## CoNiB₂ [Amm2, no. 38], under 8 GPa
BEEF-vdW results
calculated bandgap energy: 0.0 eV

## ordered Ge₀.₅Si₂Sn₀.₅C₂ [I4̄, no. 82]
optB88-vdW results
calculated bandgap energy: 1.2 eV

## L12 NbRh₃, under biaxial strain of +3% in the (110) plane
HSE results
calculated bandgap energy: 0.0 eV

## ordered Mg₀.₂Cd₀.₈Se₀.₆S₀.₄ [C2, no. 5]
HSE results
calculated bandgap energy: 2.1 eV

## SnTe₂ [Fdd2, no. 43]
DFT-LDA results
calculated bandgap energy: 0.5 eV

## TaPd₂ [Immm, no. 71], under biaxial strain of -0.75% in the (100) plane
HSE results
calculated bandgap energy: 0.0 eV

## BaCaCdSb2 [Cmc21]
M11 results
calculated bandgap energy: 5.4 eV

## HgGa2Se4 [P-42m]
HSE results
calculated bandgap energy: 1.6 eV
experiment: HgGa2Se4 (I-4): band gap = 1.95 eV (300 K, unpolarized, optical absorption)

## Mg2Zr2Al [I4/mmm]
HSE12 results
calculated bandgap energy: 0.0 eV

## CaHN [I4mm, no. 107]
PBE0 results
calculated bandgap energy: 4.2 eV

## ZrCu₄Al [F4̄3m, no. 216]
HSEsol results
calculated bandgap energy: 0.0 eV

## Mn3HgTe4 [P1]
HSE12s results
calculated bandgap energy: 1.9 eV